Computed values

monoclinic ZrVO4 (No. 13) was studied in HSE, where its net magnetic moment equals 0.00 μB per atom.

Within r²SCAN, Pb2TeSe (R-3m) is found to have a net magnetic moment of 0.00 μB per atom.

monoclinic Ta5Mo11 (No. 6) was studied in r²SCAN, where its net magnetic moment equals 0.00 μB per atom.

monoclinic Na2AgF4 (No. 14) was studied in r²SCAN (remark: the magnetic order is undecided), where its net magnetic moment equals 0.14 μB per atom.

Within r²SCAN, tetragonal Mn5Al (No. 123) is found to have a net magnetic moment of 0.00 μB per atom.

Within r2SCAN+U, rhombohedral Tl2NiMn2O6 (No. 148) (remark: the magnetic order is undecided) is found to have a net magnetic moment of 0.36 μB per atom.

cubic MnCu4Sn (No. 216) was studied in r²SCAN, where its net magnetic moment equals 0.00 μB per atom.

Within r2SCAN+rVV10, rhombohedral NaBiSe2 (No. 166) is found to have a net magnetic moment of 0.00 μB per atom.

orthorhombic Ca3GaAs3 (No. 62) was studied in r²SCAN, where its net magnetic moment equals 0.00 μB per atom.

HfSiO4 (I41/amd) was studied in HSE, where its net magnetic moment equals 0.00 μB per atom.

Within r²SCAN, ZrIn3 (I4/mmm) is found to have a net magnetic moment of 0.00 μB per atom.

Within r²SCAN, orthorhombic V6W5Ir (No. 71) is found to have a net magnetic moment of 0.00 μB per atom.

Within r²SCAN, triclinic LiC5H3O4N2·H2O (No. 1) is found to have a net magnetic moment of 0.00 μB per atom.

rhombohedral HfZr3C2 (No. 166) was studied in r²SCAN, where its net magnetic moment equals 0.00 μB per atom.

Within r²SCAN, monoclinic NiPtGe2 (No. 11) is found to have a net magnetic moment of 0.00 μB per atom.

rhombohedral Sc2CuS (No. 166) was studied in r²SCAN, where its net magnetic moment equals 0.00 μB per atom.

Within r²SCAN, alpha-Sr2CrO4 (I4/mmm) is found to have a net magnetic moment of 0.00 μB per atom.

Within r²SCAN, ScHf4NbSi4 (P4/m) is found to have a net magnetic moment of 0.07 μB per atom.

orthorhombic TiCoPt (No. 59) was studied in r²SCAN, where its net magnetic moment equals 0.00 μB per atom.

monoclinic MgTeO4 (No. 14) was studied in r²SCAN, where its net magnetic moment equals 0.00 μB per atom.

orthorhombic Ba3P4 (No. 43) was studied in r²SCAN, where its net magnetic moment equals 0.00 μB per atom.

orthorhombic Sr2CuFeSn2O6 (No. 30) was studied in r2SCAN+U, where its net magnetic moment equals 0.00 μB per atom.

monoclinic HfVO4 (No. 12) was studied in r2SCAN+U (remark: the magnetic order is undecided), where its net magnetic moment equals 0.17 μB per atom.

Cu4GaSn (Cmcm) was studied in r²SCAN, where its net magnetic moment equals 0.00 μB per atom.